First-principles data

At the DFT-LDA level, Cd2Zn8Se3S5Te2 (space group C2) (remark: doubtful: it includes the strain energy of another functional's geometry) shows an energy relative to the composition-weighted average of CdZn$_{4}$Se$_{4}$Te and CdZn$_{4}$S$_{4}$Te in their Imm2 forms of 7.274 meV/atom.